Computed values

At the SCAN0 level, Cd₄Hg₂Se₃Te₃ (P3m1, no. 156) shows a computed largest gap near E_F of 1.072 eV and a computed occupied-unoccupied gap of 1.072 eV. According to HISS, Cd5HgS4Te2 (P1) has a computed largest gap near E_F of 1.141 eV and a computed occupied-unoccupied gap of 1.141 eV. At the HSEsol level, Ag substituting for Cd in Mg2CdZnO4 (I-42m) (1 in 8) shows a computed largest gap near E_F of 1.601 eV, a net spin magnetic moment per cell of 1 Bohr magnetons and a maximum atom-resolved spin moment of 0.346 Bohr magnetons. According to DFT-r2SCAN, rhombohedral BaTiO3 (R3m) has a computed largest gap near E_F of 2.867 eV and a computed occupied-unoccupied gap of 2.867 eV. As measured, BaTiO3 (perovskite, P4mm) has a band gap of 3.3 eV (approximate). At the WC level, Sr substituting for K in KRhSe2 (R-3m) (1 in 7) shows a computed largest gap near E_F of 0.620 eV and a computed occupied-unoccupied gap of 0.000 eV. At the DFT-PBEsol level, Te at the Cl position (TeCl) in CClO₂Pb (C2/m, no. 12) (1 in 8) shows a computed largest gap near E_F of 1.732 eV and a computed occupied-unoccupied gap of 0.158 eV. At the DFT-r2SCAN level, Cs2SiH6 (Fm-3m) shows a computed largest gap near E_F of 2.837 eV and a computed occupied-unoccupied gap of 2.837 eV. According to GW (G₀W₀@r²SCAN), a neutral Te-on-Se antisite (TeSe) (site 2 of 3) in Ga₈S₄Se₃Te (Pm, no. 6) (32-atom cell) has a computed largest gap near E_F of 1.975 eV and a computed occupied-unoccupied gap of 1.975 eV. At the DFT-HSE06 level, a neutral vacancy on the O sublattice (VO) in Na₂O₄Pd₃ (Immm, no. 71) (36-atom cell) shows a computed largest gap near E_F of 1.551 eV and a computed occupied-unoccupied gap of 1.551 eV. At the HSE06+D3(BJ) level, Hf₂Pt₂S₃Se₅ (P3m1, no. 156) shows a computed largest gap near E_F of 0.720 eV and a computed occupied-unoccupied gap of 0.720 eV. According to r²SCAN+rVV10, a neutral Ar interstitial (Arᵢ) in CdI₃ (C2, no. 5) (32-atom cell) has a computed largest gap near E_F of 2.107 eV and a computed occupied-unoccupied gap of 2.107 eV. According to DFT-HSE06, Cu substituting for Zn in RbNaZnS2 (C2/c) (1 in 6) has a computed largest gap near E_F of 1.578 eV, a computed occupied-unoccupied gap of 1.566 eV, a net spin magnetic moment per cell of 1 Bohr magnetons and a maximum atom-resolved spin moment of 0.521 Bohr magnetons.